1. a-GaZnO (Ga:Zn = 1:1), O atom (bonded to 1 Ga and 3 Zn; 2.93 Å from the defect) at an O vacancy (charge 0; the missing O was bonded to 2 Ga and 2 Zn; nearest metals Ga at 1.4 Å, Ga at 1.6 Å, Zn at 2.3 Å, Zn at 2.8 Å and Zn at 2.9 Å): LAK on r²SCAN geometries (remark: such values missed their lab check; a learned potential made the glass) ¹⁷O quadrupole coupling C_Q (eQV_zz/h) -1.96 MHz
2. reaction Mo((CH3)3CN)2(N(CH3)2)2(g) + 5 chd(g) → Mo(s) + 5 cyclo[CH2CH2CH2CH2CHCH](g) + 2 CH3C(CH2)CH3(g) + 4 HCN(g), chd: 1,3-cyclohexadiene: ωB97M(2) with measured sublimation enthalpies (remark: the same calculation in ωB97M-V missed its lab check) ΔH_r at 298 K 0.28 eV